Computed values

## Zr4Rh2N [Fd-3m], (111) surface
r2SCAN results
remark: on the Zr3N side of (111), with the saddle 0.93 eV below the gas
ΔE‡_diss from H2O(g) (r²SCAN): 0.00 eV

## Zr4TaAl3 [No. 140], (001) slab
r2SCAN results
remark: on (001), with the saddle 0.92 eV below the gas
ΔE‡_diss from H2O(g) (r²SCAN): 0.00 eV

## Mn5Ga [No. 65], (131) slab
r2SCAN results
remark: on (131), next to Mn
ΔE‡_diss from H2O(g) (r²SCAN): 0.38 eV
r2SCAN activation energy for dissociation of adsorbed H2O: 0.85 eV
r2SCAN TS energy for H2O dissociation relative to the gas-phase molecule and clean surface: 0.379 eV
final-state energy for H2O dissociation onto adjacent sites (r2SCAN): -1.96 eV

## HfZrZn2 [No. 225], (110) slab
r2SCAN results
remark: on (110), with the saddle 0.75 eV below the gas
ΔE‡_diss from H2O(g) (r²SCAN): 0.00 eV